1. amorphous Nb69Ta18Ti13 oxide: r²SCAN+rVV10 (remark: a learned potential made the glass; the cells have voids) average BEC of Nb 6.40 e, average BEC of O -2.56 e, average BEC of Ta 6.40 e, average BEC of Ti 5.14 e
2. amorphous (HfO2)0.674(La2O3)0.163(SiO2)0.093(BaO)0.07: r²SCAN+rVV10 (remark: a learned potential made the glass) average BEC of Ba 2.83 e, average BEC of Hf 4.78 e, average BEC of La 4.21 e, average BEC of O -2.43 e, average BEC of Si 3.35 e